Calculated properties

## CH3CH(CH3)NCHC on Si-terminated NiSi2(111)
RPBE//rev-vdW-DF2 results
remark: the same calculation in rev-vdW-DF2 missed its lab check
formation energy relative to CH4(g), NH3(g) and H2(g): 6.36 eV

## low-density a-InGaZnO4 model with ρ = 4.75 g·cm⁻³, O atom (bonded to 1 In, 1 Ga and 1 Zn at 1.81 to 2.14 Å), quenched, defect-free, sample ID 8
HSE06 on r2SCAN geometries results
remark: such values missed their lab check; a learned potential made the glass
¹⁷O quadrupolar coupling constant C_Q: 5.43 MHz

## A15 V3Si
r2SCAN+rVV10//rev-vdW-DF2 results
remark: only collinear orders in a small cell were searched
net moment m per formula unit: 0.74 μ_B
max. atomic moment: 0.24 μ_B

## an antiparallel bilayer of PtS2 in AbC AcB stacking, at -2% biaxial strain, sites lettered from the bottom, anions in capitals
optB86b-vdW results
remark: not checked against measurements; sensitive to the choice of valence shells
vertical distance between the nearest atomic planes of adjacent layers: 2.871 Å

## substitutional As on the N site (As_N) in freestanding monolayer h-BN
dielectric-dependent range-separated hybrid r2SCAN results
remark: such values missed their lab check
trap level E_t − E_v (0/+): 0.54 eV
ε(+1/0) vs. vacuum: -7.30 eV
acceptor ionization energy (-/0): 7.13 eV
ε(0/-1) vs. vacuum: -0.71 eV

## amorphous oxide with a metal composition of In:Ga:Zn = 5:1:6, O atom (bonded to 4 In; 2.68 Å from the defect) at an O vacancy (charge 0; the missing O was bonded to 3 In and 1 Zn; nearest metals In at 1.5 Å, Zn at 1.8 Å, In at 2.3 Å, In at 2.9 Å and Zn at 3.3 Å)
r²SCAN results
remark: such values missed their lab check; a learned potential made the glass
¹⁷O quadrupolar coupling constant C_Q: 2.41 MHz
EFG asymmetry parameter η: 0.17

## diamond cubic Si (space group Fd-3m), B on Si's site next to Pt on Si's site, charge +1, C3v symmetry, atom: the defect's B, with 3 Si and 1 Pt as neighbours
r²SCAN results
Einstein frequency along the stiffest axis (all other atoms fixed): 549 cm⁻¹
Einstein wavenumber along the intermediate principal axis (all other atoms fixed): 541 cm⁻¹
single-atom vibrational frequency in the softest direction with all other atoms frozen: 445 cm⁻¹

## a Si dangling bond (backed by three C) with Sb in place of the Si near the interface of SiO2 on the polar faces of 4H-SiC, 0.8 Å into the 4H-SiC from interface 1, the Si face, (0001), of 4H-SiC against SiO2
TASK results
remark: one site in one model; shallow levels aren't counted
stable charge state in the p-type limit (E_F at the top of the 4H-SiC valence band): 1 e
q at E_F = E_CBM (4H-SiC): 0.00 e

## gaseous Fe(triaz)2, triaz: 1,3-diisopropyltriazenido
PBE0-D3(BJ) results
magnitude of the dipole moment: 0.01 D
HOMO level: -5.83 eV
computed HOMO–LUMO gap: 4.76 eV
E_ZPVE: 1069.8 kJ mol⁻¹
standard molar entropy at 298 K: 730 J/(mol K)
strongest IR band position (harmonic): 1394 cm⁻¹

## interstitial O atom in the vicinity of the a-Al2O3/a-InGa3Zn2O8 interface, host a-InGa3Zn2O8, depth from interface 2: 1.6 Å, bonded neighbors: 1 O at q = +2, 2 Ga and 1 Zn at q = -2
HSE results
remark: one site in one model; includes a wider rearrangement of the stack; not converged with the cell's size; this method missed its lab check
(+2/+1) charge transition level above the a-InGa3Zn2O8 VBM: 1.19 eV
E_CBM(a-InGa3Zn2O8) − ε(+2/+1): 1.67 eV
(+2/+1) charge transition level above the a-Al2O3 VBM: 0.81 eV
E_CBM(a-Al2O3) − ε(+2/+1): 4.63 eV

## F–Si bond scission of SiF* to F* + Si* over Ir(211)
rev-vdW-DF2 results
F–Si distance in the transition state, breaking bond: 2.41 Å
ν_imag of the transition state (magnitude, slab frozen): 146 cm⁻¹
net Bader charge of the adsorbate at the transition state: 0.33 e
ΔZPE‡ (forward): -0.04 eV

## gas-phase bond fission of HfClBr yielding HfBr + Cl
CCSD(T)//ωB97X-D3(BJ) results
remark: not checked against measurements
ΔE_diss(0 K): 5.19 eV